First-principles data

## Sr2CuZn [R3m, rhombohedral]
r2SCAN meta-GGA results
DOS within ~0.2 eV of E_F: 0.670 states/eV per atom
⟨v_F⟩: 5.121 10⁵ m/s
free-carrier plasma energy averaged over all directions: 4.409 eV
basal-plane Drude plasma energy ħω_p: 4.540 eV
Drude plasma frequency for light polarized along c: 4.136 eV
bulk resistivity × MFP, directional mean: 16.02 10⁻¹⁶ Ω m²

## AgCu2InS4 [I-42m, tetragonal], lattice parameters set to AgCu2GaS4 values
DFT-LDA results
DOS within ~0.2 eV of E_F: 0.596 states/eV per atom

## ZrMn2 [I4/mmm, tetragonal], lattice parameters set to VMn2 values
DFT (PBEsol) results
DOS within ~0.2 eV of E_F: 1.131 states/eV per atom
⟨v_F⟩: 2.900 10⁵ m/s

## ZrFeRhGa [F-43m, cubic], +0.75% (001) biaxial strain
BLYP results
DOS within ~0.2 eV of E_F: 0.213 states/eV per atom
⟨v_F⟩: 2.539 10⁵ m/s
E_strain: 1.277 meV atom⁻¹
average in-plane stress (tensile positive): 1.927 GPa

## Hf3NbGa2N2 [P3m1, trigonal]
HISS results
DOS within ~0.2 eV of E_F: 0.343 states/eV per atom

## palladium diantimonide [Pnnm, orthorhombic], -2.4% uniaxial deformation along [010]
SCAN results
DOS within ~0.2 eV of E_F: 0.338 states/eV per atom
E_strain: 6.392 meV atom⁻¹
uniaxial tensile stress (negative in compression): -3.749 GPa

## Hf6N2O [P-31m, trigonal], 2.5 GPa
HSE06 hybrid DFT results
DOS within ~0.2 eV of E_F: 0.499 states/eV per atom

## TiAuAl [P-6m2]
rev-vdW-DF2 results
DOS within ~0.2 eV of E_F: 0.813 states/eV per atom
⟨v_F⟩: 2.962 10⁵ m/s

## Fe7Al2 [P-3m1, trigonal], biaxially strained by +3.6% in the (0001) plane, cell otherwise fixed
DFT (PBEsol) results
DOS within ~0.2 eV of E_F: 0.767 states/eV per atom
spin polarization near E_F: -20.20 %
max. atomic spin moment m_s: 2.447 μ_B
E_strain: 34.20 meV atom⁻¹
average in-plane stress (tensile positive): 12.81 GPa

## Cr2FeAl [Pmmm, orthorhombic], biaxially strained by +2.4% in the (001) plane, cell otherwise fixed
DFT (PBEsol) results
remark: doubtful
DOS within ~0.2 eV of E_F: 0.876 states/eV per atom
⟨v_F⟩: 2.182 10⁵ m/s
spin polarization near E_F: -73.52 %
max. atomic spin moment m_s: 1.549 μ_B
E_strain: 17.99 meV atom⁻¹
average in-plane stress (tensile positive): 9.895 GPa

## Ti2AgAl3 [Cmmm, orthorhombic]
LDA (VWN) results
DOS within ~0.2 eV of E_F: 0.550 states/eV per atom

## Mn3Ge [I4/mmm], +1% biaxial strain in the (100) plane, other dimensions held
DFT-LDA results
remark: not the ground state
DOS within ~0.2 eV of E_F: 1.059 states/eV per atom
⟨v_F⟩: 2.157 10⁵ m/s
spin polarization near E_F: 6.15 %
max. atomic spin moment m_s: 1.541 μ_B
experiment: unstrained Mn3Ge (D0_22, I4/mmm): ordered moment = 1.9 μB (for Mn, 298 K, composition Mn3.4Ge, site II)

## CsCl-type PdIn, -2% (111) biaxial strain
WC results
DOS within ~0.2 eV of E_F: 0.339 states/eV per atom
⟨v_F⟩: 10.28 10⁵ m/s
E_strain: 10.00 meV atom⁻¹
average in-plane stress (tensile positive): -4.497 GPa

## LuPd2Sn [Fm-3m], +2.25% shear strain between [001] and [110]
vdW-DF-cx results
DOS within ~0.2 eV of E_F: 0.440 states/eV per atom
⟨v_F⟩: 5.748 10⁵ m/s
E_strain: 1.547 meV atom⁻¹
τ: 1.264 GPa

## ScPt2Sn [P4/mmm, tetragonal]
r2SCAN meta-GGA results
DOS within ~0.2 eV of E_F: 0.472 states/eV per atom
⟨v_F⟩: 5.931 10⁵ m/s
free-carrier plasma energy averaged over all directions: 5.895 eV
basal-plane Drude plasma energy ħω_p: 4.917 eV
Drude plasma frequency for light polarized along c: 7.477 eV
bulk resistivity × MFP, directional mean: 10.56 10⁻¹⁶ Ω m²

## Y3Sc3CuSi2 [P-62m, hexagonal]
vdW-DF3-opt2 results
remark: doubtful: the average over energy may be far from the value at the Fermi level itself, and can even change the other way
DOS within ~0.2 eV of E_F: 1.511 states/eV per atom